Computed values

compound & symmetry & system & theory & calculated minimum vertical band gap [eV] \\
\hline
diarsenic pentaselenide (As$_{2}$Se$_{5}$) & #43 & fixed P$_{2}$Se$_{5}$ cell & PBE+D3(BJ) & 0.678 \\
LaTaP$_{2}$Cl$_{2}$ & #166 & at 2 GPa & HSE06+D3(BJ)-ATM & 0.231 \\
ordered InSe$_{0.5}$S$_{0.5}$ & #6 & +2.4% biaxial strain in (001), no Poisson relaxation & HSE06@PBE & 0.763 \\
cubic calcium zirconium trioxide & #221 & - & PBEsol & 3.582 \\